- clean Rh(111), surface Rh atom (bonded to H and 9 Rh; level with the adsorbate-free surface's top heavy atom; one of 2 alike) beside the adsorbed product of the step NMe2* → MeN=CH2* + H* (earlier: NMe2 is adsorbed alone), surface concentration Γ = 1.01 nm⁻²: RPBE ΔSCF on r2SCAN+rVV10 geometries (remark: its lab check passed, but had no case like this; the product may have lower forms) core-level Rh 3d5/2 binding energy (from the Fermi level, calibrated to one measured line) 306.80 eV, core-level Rh 3d5/2 binding-energy shift (relative to the substrate's own line) -0.42 eV